Simulation summary

Task: estimate the r2SCAN result for tetragonal CdBe<sub>4</sub>Po<sub>4</sub>Te [I-4, No. 82].
Answer: atomic volume 26.9 Å³/atom

Task: estimate the r2SCAN result for rhombohedral TiCrN<sub>2</sub> [R-3m, No. 166].
Answer: atomic volume 9.2 Å³/atom

Q: What does r2SCAN give for cubic AlRuFeTa [F-43m, No. 216]?
A: The atomic volume is 13.7 Å³/atom.

Task: estimate the vdW-DF3-opt2 result for trigonal W<sub>4</sub>In<sub>3</sub>Se<sub>11</sub> [P3, No. 143].
Answer: atomic volume 23.3 Å³/atom

Q: What does r2SCAN give for triclinic CuP<sub>15</sub> [P-1, No. 2] (NSP calculation)?
A: The atomic volume is 22.0 Å³/atom.

Q: What does r2SCAN+U give for Gd15MgTi15SiO48 [P1]?
A: The atomic volume is 11.7 Å³/atom.

Task: estimate the r2SCAN result for orthorhombic AlCo<sub>3</sub>Fe<sub>7</sub>Mn [Pmm2, No. 25].
Answer: atomic volume 11.8 Å³/atom

Task: estimate the HSEsol result for orthorhombic GaIrRuZr [Pmmm, No. 47].
Answer: atomic volume 15.0 Å³/atom